DFT results

With DFT-r2SCAN, we obtain for an O atom (bonded to 3 In and 1 Ga; 3.03 Å from the defect) at an O vacancy (charge 0; the missing O was bonded to 3 In and 1 Ga; nearest metals In at 1.9 Å, In at 2.1 Å, In at 2.4 Å, Ga at 2.4 Å and Ga at 3.7 Å) in amorphous In-Ga-Zn oxide (In:Ga:Zn = 3:2:1) (remark: not checked against measurements; a learned potential made the glass; it may ionize in a larger cell; with the core hole its sign may differ) an O 1s binding energy shift in the initial-state approximation, relative to the O mean in the pristine film of 0.12 eV and an O 1s BE shift (initial state only, same atom, defective minus pristine) of -0.05 eV.

Calculations on an O atom (bonded to 2 Ga and 1 Zn; to 2 Ga and 2 Zn without the defect; 3.58 Å from the defect) at interstitial H (charge -1; as a hydroxyl; nearest metals Zn at 2.4 Å, Zn at 2.5 Å, Ga at 2.6 Å, Zn at 2.7 Å and Ga at 2.9 Å) in gallium zinc oxide (amorphous, 1 Ga per 1 Zn) with DFT-r2SCAN (remark: not checked against measurements; a learned potential made the glass; metals trap two of the electrons; without the cell's charged background, about 0.2 eV higher per unit of positive charge; with the core hole its sign may differ) yield an O 1s binding energy shift in the initial-state approximation, relative to the O mean in the pristine film of -0.04 eV and an O 1s BE shift (initial state only, same atom, defective minus pristine) of -0.47 eV.

Calculations on an O atom (bonded to 1 Ga and 2 Zn; 2.93 Å from the defect) at an O vacancy (charge 0; the missing O was bonded to 3 Ga; nearest metals Ga at 1.4 Å, Ga at 1.6 Å, Ga at 2.0 Å, Zn at 3.4 Å and Ga at 3.5 Å) in gallium zinc oxide (amorphous, 2 Ga per 1 Zn) with DFT-r2SCAN (remark: not checked against measurements; a learned potential made the glass; with the core hole its sign may differ) yield an O 1s binding energy shift in the initial-state approximation, relative to the O mean in the pristine film of -0.56 eV and an O 1s BE shift (initial state only, same atom, defective minus pristine) of -0.12 eV.

Calculations on an O atom (bonded to 3 Ga; 3.43 Å from the defect) at an O vacancy (charge +2; the missing O was bonded to 3 Ga; nearest metals Ga at 1.8 Å, Ga at 2.4 Å, Ga at 2.6 Å, Ga at 2.9 Å and Ga at 3.3 Å) in gallium zinc oxide (amorphous, 5 Ga per 1 Zn) with DFT-r2SCAN (remark: not checked against measurements; a learned potential made the glass; includes a lasting rearrangement of the glass; without the cell's charged background, about 0.2 eV higher per unit of positive charge; with the core hole its sign may differ) yield an O 1s binding energy shift in the initial-state approximation, relative to the O mean in the pristine film of 0.12 eV and an O 1s BE shift (initial state only, same atom, defective minus pristine) of -0.05 eV.

With DFT-r2SCAN, we obtain for an O atom (bonded to 2 Ga and 1 Zn; to 2 Ga and 2 Zn without the defect; 3.10 Å from the defect) at an O vacancy (charge 0; the missing O was bonded to 1 In, 1 Ga and 1 Zn; nearest metals In at 2.3 Å, Zn at 2.3 Å, Ga at 2.6 Å, Ga at 2.6 Å and Zn at 3.2 Å) in amorphous In-Ga-Zn oxide (In:Ga:Zn = 1:4:1) (remark: not checked against measurements; a learned potential made the glass; it may ionize in a larger cell; includes a lasting rearrangement of the glass; with the core hole its sign may differ) an O 1s binding energy shift in the initial-state approximation, relative to the O mean in the pristine film of 0.08 eV and an O 1s BE shift (initial state only, same atom, defective minus pristine) of -0.26 eV.

With DFT-r2SCAN, we obtain for an O atom (bonded to 2 In and 1 Ga; to 3 In and 1 Ga without the defect; 2.79 Å from the defect) at an O vacancy (charge +2; the missing O was bonded to 4 In; nearest metals In at 2.3 Å, In at 2.3 Å, In at 2.5 Å, In at 2.7 Å and Ga at 3.8 Å) in amorphous In-Ga oxide (In:Ga = 2:1) (remark: not checked against measurements; a learned potential made the glass; without the cell's charged background, about 0.2 eV higher per unit of positive charge; with the core hole its sign may differ) an O 1s binding energy shift in the initial-state approximation, relative to the O mean in the pristine film of 0.26 eV and an O 1s BE shift (initial state only, same atom, defective minus pristine) of 0.09 eV.

With DFT-r2SCAN, we obtain for an O atom (bonded to 1 In, 1 Ga and 1 Zn; 2.79 Å from the defect) at an O vacancy holding one H (charge +1; as H on metal; the missing O was bonded to 3 In; nearest metals In at 2.0 Å, In at 2.1 Å, In at 2.4 Å, Ga at 3.1 Å and Zn at 3.3 Å) in a-InGaZnO (In:Ga:Zn = 2:3:1) (remark: not checked against measurements; a learned potential made the glass; without the cell's charged background, about 0.2 eV higher per unit of positive charge; with the core hole its sign may differ) an O 1s binding energy shift in the initial-state approximation, relative to the O mean in the pristine film of -0.42 eV and an O 1s BE shift (initial state only, same atom, defective minus pristine) of 0.23 eV.